Calculated properties

Within r²SCAN+rVV10, a surface Al atom (bonded to F and 4 O, and to C of the adsorbate; 1.8 Å below the adsorbate-free surface's top heavy atom) beside intact adsorbed CF2 on a-Al₂O₃ (7.2 F/nm²) (surface coverage 0.90 nm⁻²) (remark: one small patch, and a learned potential made the glass; the surface is metastable, as it has a lower form; at best metastable, as a reacted form is lower) is found to have an Al-F bond distance of 1.82 Å, a d_min(Al–O) of 1.85 Å, a longest Al–O bond length of 2.02 Å and a surface–adsorbate Al–C bond length of 2.14 Å.